Simulation summary

According to hybrid DFT (HSE06), neutral antisite Rh on the Mg sublattice in CaMg2Rh (Cmcm, #63) (32-atom cell) has an electronic DOS in a window of about ±0.4 eV centered on the Fermi energy of 0.428 states/eV per atom. At the HISS level, Bi at the Sn position (site 6 of 6) in Sn6CGe5 (P1, #1) (1 in 12) shows an electronic DOS in a window of about ±0.4 eV centered on the Fermi energy of 0.158 states/eV per atom. At the N12 level, a neutral missing Rh atom in LaRh2CoGa4 (R-3m, #166) (32-atom cell) shows an electronic DOS in a window of about ±0.4 eV centered on the Fermi energy of 0.538 states/eV per atom. At the r²SCAN+D3(BJ) level, O at the N position (site 4 of 4) in ZrTi2N3 (P-3m1, #164) (1 in 24) shows an electronic DOS in a window of about ±0.4 eV centered on the Fermi energy of 0.377 states/eV per atom. At the DFT (PBEsol) level, a neutral Mn vacancy (site 1 of 2) in Mn4GeS8 (R-3m) (26-atom cell) shows an electronic DOS in a window of about ±0.4 eV centered on the Fermi energy of 0.377 states/eV per atom, a spin polarization around the Fermi energy of -42.26 %, a total magnetic moment per cell of 18.61 Bohr magnetons and a maximum local spin moment of 2.949 Bohr magnetons. According to r²SCAN+SOC, Zr at the Ta position in MgTaNi2 (P4/mmm, #123) (1 in 8) has an electronic DOS in a window of about ±0.4 eV centered on the Fermi energy of 0.612 states/eV per atom. According to hybrid DFT (HSE06), Tl at the Al position (13-fold site) in MnNi2Al3 (P4/mmm, #123) (1 in 12) has an electronic DOS in a window of about ±0.4 eV centered on the Fermi energy of 0.339 states/eV per atom, a spin polarization around the Fermi energy of -11.18 %, a total magnetic moment per cell of 13.51 Bohr magnetons and a maximum local spin moment of 3.886 Bohr magnetons. At the rVV10 level, P at the S position (site 4 of 4) in ordered PtS0.8Se0.6Te0.6 (P1, #1) (1 in 8) shows an electronic DOS in a window of about ±0.4 eV centered on the Fermi energy of 0.288 states/eV per atom.